Computed values

Formula, Space group, Method, O 2p orbital occupancy per atom, Barycentre of the filled part of the O 2p band referenced to the valence band edge E_v [eV], Cl 3p orbital occupancy per atom, Barycentre of the filled part of the Cl 3p band referenced to the valence band edge E_v [eV]
C7H5AlCl2O2, P-1, r²SCAN+rVV10, 4.8, -4.60, 5.5, -1.78